Computed values

[DFT-PBEsol] ordered In0.5Al0.5N in P3m1, No. 156, -0.8% biaxial strain parallel to (0001): strain normal to the (0001) plane = 0.459 %
[DFT-PBEsol] BeCdSSe in P3m1, No. 156, -0.75% biaxial strain parallel to (0001): strain normal to the (0001) plane = 0.405 %
[DFT (r2SCAN)] SrHgO2 in R-3m, +1.5% biaxial strain in the (0001) plane: strain normal to the (0001) plane = -0.773 %